Within HSEsol, molysite (FeCl3) (space group R-3) (remark: not the ground state) is found to have a magnetic moment per atom of 1.2 μ_B/atom.

Within LDA (VWN), tetragonal Ga4CoSc5 (space group P4/mmm, tetragonal) (-1% biaxial strain in the (001) plane) is found to have a magnetic moment per atom of 0.0 μ_B/atom.

Within r2SCAN, tetragonal CoIr9Ru2 (space group P4/mmm, tetragonal) (-1% biaxial strain in the (100) plane) (remark: doubtful) is found to have a magnetic moment per atom of 0.2 μ_B/atom.

K4NiO4 (space group C2/m) was studied in HSE06, where its magnetic moment per atom equals 0.2 μ_B/atom.